Calculated properties

reaction HCOOH* → HCOO* + H* on Ru(10-15) precovered with 0.6 p-cymene per nm², 1.69 nm² cell, cymene: p-cymene
functional: RPBE//rev-vdW-DF2
remark: not checked against measurements; an adsorbed state may be short-lived; the search may have missed a lower arrangement of the layer
reaction energy (each species adsorbed separately): -1.31 eV

a-Si2N2O with coverages of 1.7 nm⁻² for NH2, 3.4 nm⁻² for OH and 3.4 nm⁻² for NH, etch step (*N)(*O)2Si(NH2) + H2O(g) → (*O)2Si(NH2)(OH) + *NH (H2O breaking the Si-N back bond), attack on the 1.72 Å bond of the Si with pre-reaction bonds to O (1.63, 1.64 Å) and N (1.71, 1.72 Å), in a cell of 1.18 nm²
functional: transition-state theory on RPBE//r²SCAN+rVV10
remark: r2SCAN+rVV10 missed its lab check on barriers; a higher saddle may lie on the way; its edge-sharing tetrahedra may be unusually reactive; one patch of a glass that a learned potential made; one site of one small amorphous model; the surface is metastable, as it has a lower form
log10 of the rate of crossing the barrier in s⁻¹ (from the gas at 1 Torr, per free site, 250 °C): -9.8
log10 of the rate of crossing the barrier in s⁻¹ (from the gas at 1 Torr, per free site, 600 °C): -5.1
log10 of the rate constant of crossing the barrier in s⁻¹ (from the adsorbed state, 25 °C): -11.1
log10 of the rate constant of crossing the barrier in s⁻¹ (from the adsorbed state, 250 °C): -1.0

amorphous In-Ga-O with In:Ga = 1:5, O atom (neighbours Ga at 1.83 Å (which has 4 O), Ga at 1.89 Å (4 O), Ga at 2.14 Å (5 O); 1.45 Å from the defect) at an O vacancy (charge +2; the missing O was bonded to 1 In and 2 Ga; nearest metals Ga at 1.7 Å, Ga at 2.3 Å, In at 2.5 Å, Ga at 3.0 Å and Ga at 3.2 Å)
functional: LAK ΔSCF on r²SCAN geometries
remark: not checked against measurements; a learned potential made the glass; without the cell's charged background, about 0.2 eV higher per unit of positive charge
core-level O 1s binding-energy shift (relative to its element's mean in the defect-free film): 0.07 eV

half-monolayer (2×1) phase of O in triply coordinated sites on Mo(110), Cl atom (bonded to W, and to 3 Mo of the surface) of intact adsorbed WCl5, surface coverage 0.89 nm⁻²
functional: r²SCAN on r²SCAN+rVV10 geometries
remark: partly dissociated, with a bond stretched by over 18%; at best metastable, as a reacted form is lower
Bader charge of Cl (ground state): -0.59 e
Bader charge of Cl (with the core hole, counting its charge): -0.07 e
adsorbate's gain of Bader electrons with the core hole (which overstates the charge transfer): 0.59

aqueous-phase attack of the HF2⁻ ion that cleaves the Si–N bond of SiF3-NHSiH3 (a cluster representing silicon nitride), 6 extra explicit H2O, [etchant] = 1 M, associative pathway
functional: ωB97M-V/SMD//B3LYP-D4
remark: this method missed its lab check
Gibbs energy of the fourth transition state relative to the separated reactants (Si-F forms, 25 °C): 9.4 kJ/mol
Gibbs energy of the fourth intermediate relative to the separated reactants (adduct, 25 °C): -51.4 kJ/mol
Gibbs energy of the fifth transition state relative to the separated reactants (Si-N breaks and H transfer, 25 °C): -25.0 kJ/mol
Gibbs energy of the product complex relative to the separated reactants (25 °C): -48.1 kJ/mol

F-covered monoclinic ZrO2(-111), 18.0 F atoms/nm², ligand transfer F* + SnCl4 → Cl* + SnFCl3, which hands Cl to a top Zr atom (originally bonded to 5 F and 3 O), cell area 1.33 nm²
functional: ωB97M-V//r²SCAN+rVV10
remark: not checked against measurements; the starting site has a lower form; the surface is metastable, as it has a lower form
adsorption energy before reaction (negative if bound): -0.59 eV
reaction energy (from the separated reactants to the adsorbed products, before desorption): -0.05 eV

amorphous In-Ga-Zn-O (In:Ga:Zn = 3:1:1), H atom (neighbours Zn at 1.75 Å (which has 3 O), In at 1.83 Å (4 O); nearest O at 2.50 and 2.54 Å) at an O vacancy holding two H (charge 0; as two H on metals; the missing O was bonded to 4 In; nearest metals In at 2.1 Å, In at 2.2 Å, In at 2.4 Å, In at 2.6 Å and In at 3.8 Å)
functional: r2SCAN
remark: such values missed their lab check, which had only other elements; a learned potential made the glass; the structure isn't a minimum in HSE06
quadrupole coupling C_Q of ²H: 0.060 MHz
field-gradient asymmetry η: 0.20

a shorted capacitor of polar (Pca21) ZrO2 (001) between Ti-ended TiN(111) electrodes, 8 cation planes thick, rock-salt TiN strained to fit the film, abrupt single-domain model, polarization counted from cubic fluorite, with 1/2 O added for each outermost cation at its top interface, polarized toward the top interface
functional: spin-polarized r²SCAN+rVV10 on geometries relaxed without spin
remark: not checked against measurements; includes any change in the interface's reconstruction
energy change from the stoichiometric interface (relative to O2 at 0 K, uncorrected): -5.82 eV per O added

clean silicon (100) surface with p(2×2) dimer buckling, gain peak (mostly the C-H stretch of CH2 bonded to C and N) in the infrared difference spectrum (after less before, reacting groups only, field normal to the surface, 20 cm-1 line width) of the step Hf(NEtMe)4 → Hf(NEtMe)3* + NEtMe*, simulation cell of 1.2 nm²
functional: r²SCAN+rVV10
remark: the product may have lower forms
harmonic wavenumber: 2928 cm-1

binding of C2O4²⁻ to [Cr(C2O4)(H2O)4]⁺ in water to give [Cr(C2O4)2(H2O)2]⁻ and 2 H2O, ligand, in any protonation state: oxalate
functional: LC-ωPBE-D3(BJ)/SMD//B3LYP-D4 with no outer waters
remark: the same calculation in ωB97M-V/SMD missed its lab check; the method's mean absolute error on like measurements is 10.4 log units; a structure keeps a stray imaginary mode
log10 of the binding constant at 25 °C: 20.9

alpha-quartz SiO2 [P3221], B on Si's site next to interstitial K, charge +1, spin 1/2, about C1 symmetry, nucleus: B with 3 O at 1.35 to 1.38 Å, part of the defect, 2.79 Å from the atom with the most spin
functional: HSE06
remark: in a test radical the isotropic part was over 25% off the all-electron value
principal ¹¹B hyperfine value (smallest in size): -1.19 MHz
principal ¹¹B hyperfine value (middle in size): -1.47 MHz
principal ¹¹B hyperfine value (largest in size): 1.71 MHz
core-polarization part of the isotropic ¹¹B hyperfine coupling: 0.02 MHz

a shorted capacitor of polar (Pca21) Hf0.5Zr0.5O2 (001) between W(110) electrodes, 8 cation planes thick, ordered alloy, bcc W strained to fit the film, abrupt single-domain model, polarization counted from cubic fluorite, with Mo in place of the metal of the electrode's first plane at its top interface, at the top electrode
functional: RPBE on r²SCAN+rVV10 geometries
remark: the same calculation in r2SCAN+rVV10 missed its lab check; includes any change in the interface's bonding
change in the electron barrier on polarization switching (pointing away from the electrode minus toward it): 0.00 eV

Al_Si defect near the polar-face SiO2/4H-SiC interface, 3.2 Å into the 4H-SiC from its (0001) silicon-face interface with SiO2 (interface 1)
functional: HSE06
remark: one site in one model; this method missed its lab check
transition level above valence band of 4H-SiC (0/-1): 0.17 eV

ScAl [Pm-3m], Cr diffusing by the vacancy mechanism, occupying the Sc lattice site, associated with a missing Sc atom
functional: RPBE on r²SCAN geometries
remark: the same calculation in r2SCAN missed its lab check; the whole cell distorts, so it may depend on the cell's size; an upper bound
activation energy of diffusion at a fixed vacancy concentration: 1.31 eV

ferroelectric orthorhombic HfO2, nearest-neighbor Sc_Hf–Si_Hf pair, charge -2, spin 1/2, about C1 symmetry, nucleus: O with 1 Si at 1.68 Å and 2 Hf at 2.17 to 2.22 Å, 1.68 Å from the atom with the most spin
functional: HSE06
remark: the electron may be partly the host's own; the sign means little, as η is near 1
quadrupole coupling eQVzz/h of ¹⁷O: 3.16 MHz
field-gradient asymmetry η: 0.98

AlAs [F-43m], under (111)[-1-12] shear, all other stress components relaxed
functional: r2SCAN
remark: past the first instability in r2SCAN
true shear stress (at 31.5% shear strain): 12.5 GPa
true shear stress (at 35% shear strain): 12.1 GPa

isolated Al adatom on Cu(111) under 3% biaxial tensile strain
functional: r²SCAN+rVV10
remark: this method missed its lab check on metal adatoms
adsorption energy from the free atom (negative if bound): -3.319 eV

parallel-aligned GaSe homobilayer with AbbA-BccB stacking order, strain: +2% biaxial, stacking order: bottom → top, anions: uppercase
functional: r²SCAN+rVV10
remark: not checked against measurements
valence band maximum relative to the vacuum above (at 0.14 of the way from Γ to K): -5.658 eV
share of the valence band maximum on layer 1 from the bottom: 49 %
share of the valence band maximum on layer 2 from the bottom: 51 %
conduction band minimum relative to the vacuum above (at Γ): -4.088 eV
share of the conduction band minimum on layer 1 from the bottom: 50 %
share of the conduction band minimum on layer 2 from the bottom: 50 %

cubic Y2O3 [Ia-3], nearest-neighbor Ge_Y–Ge_Y pair, charge +1, spin 1/2, on the Y site with 6 O at a mean 2.28 Å and the Y site with 6 O at a mean 2.28 Å, about C1 symmetry, nucleus: Y with 6 O at 2.22 to 2.48 Å, 3.69 Å from the atom with the most spin
functional: DD-PBE0 on HSE06 geometries
remark: this charge is never the stable one; the isotropic part lacks core polarization
isotropic ⁸⁹Y hyperfine coupling a: -7.17 MHz
axial ⁸⁹Y hyperfine coupling b (A∥ = a + 2b): -0.72 MHz

InGaZnO4, recoil event initiated on the oxygen sublattice, layered, Ga/Zn-ordered structure, axes b < a < c, bonded to 3 In and 1 Zn, 182-atom cell at 0 K, kicked about 3° off [010], 43° from pointing at a bonded neighbour, on a line that passes 0.2 Å from the O atom 3.3 Å ahead
functional: r²SCAN molecular dynamics
remark: may be off, as a trajectory didn't conserve energy well
greatest kinetic energy of any other atom (after a recoil of 14.3 eV): 0.9 eV

gaseous Ir(iPr-amd)(CO), name: carbonyl(N,N'-diisopropylacetamidinato)iridium
functional: binary-encounter-Bethe (BEB) theory on G0W0 levels//ωB97X-D3(BJ)
remark: not checked against measurements
peak total electron-impact ionization cross section: 39.0 Å²
electron energy at the peak of the ionization cross section: 73 eV

In_Hf defect near the interface between amorphous HfO2 and the amorphous InGaZnO4 beneath it, 1.5 Å into amorphous HfO2 from interface 1, site bonded to 6 O, EF at the VBM of amorphous InGaZnO4, vs tetragonal In and hcp Hf
functional: r2SCAN
remark: one site in one model; not checked against measurements
formation energy (charge 0): 7.51 eV
formation energy (charge -1): 8.00 eV

gaseous Si(OMe)3(OAc), name: (acetato)trimethoxysilane
functional: G0W0@ωB97X-D3(BJ)//ωB97X-D3(BJ)
binding energy of occupied level 13 (counted from the highest, with levels of like energy grouped): 16.3 eV
binding energy of occupied level 14 (counted from the highest, with levels of like energy grouped): 16.3 eV
binding energy of occupied level 15 (counted from the highest, with levels of like energy grouped): 16.6 eV
binding energy of occupied level 16 (counted from the highest, with levels of like energy grouped): 17.0 eV
binding energy of occupied level 17 (counted from the highest, with levels of like energy grouped): 17.8 eV

oxygen-modified β-Si3N4(10-10) (formerly bare, 2 N substituted by 3 O, 3.0 per nm²), recoil ejection of SiO from the surface, Si at z_top − 0.88 Å (z_top = highest atom), SiO kicked as one unit along the outward normal with its shared ligands, bonded to the surface via 2 Si-N, 1 Si-O and 1 O-Si, A = 1.32 nm², T = 0 K
functional: PBEsol on r²SCAN geometries
remark: not checked against measurements
frozen-atom removal energy (to take neutral SiO far away with every atom frozen): 13.48 eV